DFT results

| Compound | Case | Method | Remark | Result |
|---|---|---|---|---|
| amorphous GaZnO_x (Ga/Zn = 2/1) | Ga atom (bonded to 4 O at 1.81 to 1.92 Å), pristine structure from quench run 7 | HSE06 on r2SCAN geometries | such values missed their lab check; a learned potential made the glass | NQCC C_Q for Ga-71 -24.3 MHz |
| amorphous oxide with a metal composition of In:Ga:Zn = 1:3:6 | Ga atom (bonded to 3 O and 1 H; to 4 O without the defect; 1.69 Å from the defect) at an O vacancy holding one H (charge +1; as H on metal; the missing O was bonded to 2 Ga and 1 Zn; nearest metals Ga at 1.8 Å, Ga at 1.8 Å, Zn at 2.6 Å, Zn at 3.2 Å and Ga at 3.4 Å) | HSE06 on r2SCAN geometries | such values missed their lab check; a learned potential made the glass | NQCC C_Q for Ga-71 19.2 MHz |
| amorphous In-Ga-Zn oxide (In:Ga:Zn = 1:4:1) | Ga atom (neighbours O at 1.85, 1.89, 1.94 and 2.00 Å; H at 1.63 Å; nearest metal Ga at 3.09 Å; 1.63 Å from the defect) at interstitial H (charge -1; as H on metal; nearest metals Ga at 1.6 Å, Zn at 1.8 Å, Ga at 2.8 Å, Ga at 2.9 Å and Ga at 3.0 Å) | LAK on r2SCAN geometries | such values missed their lab check; a learned potential made the glass; usually not the lowest form at this charge | NQCC C_Q for Ga-71 22.1 MHz; EFG asymmetry parameter η 0.77 |
| amorphous oxide with a metal composition of In:Ga:Zn = 3:2:1 | Ga atom (bonded to 4 O; to 5 O without the defect; 2.16 Å from the defect) at an O vacancy (charge 0; the missing O was bonded to 2 In and 1 Ga; nearest metals In at 1.5 Å, In at 1.8 Å, Ga at 2.2 Å, In at 3.6 Å and Ga at 3.7 Å) | LAK on r2SCAN geometries | such values missed their lab check; a learned potential made the glass; the structure isn't a minimum in HSE06 | NQCC C_Q for Ga-71 18.9 MHz |